Within ωB97X-D3(BJ), the gas-phase reaction HfCpCl3 + Si(OSiH3)3 → HfCpCl2 + SiCl(OSiH3)3 (second reactant: a molecular model of an E′ centre, which is a threefold Si with an unpaired electron; surface modeled: silica) is found to have a Hirshfeld partial charge on the Hf atom of the first product of 0.46 e, a length of the new silicon–chlorine bond in the second reaction product of 2.06 angstrom, a Mayer bond order of the new Si-Cl bond in the second product of 1.12 and a q_Hirshfeld(Si) at the reaction site in the second product of 0.57 e.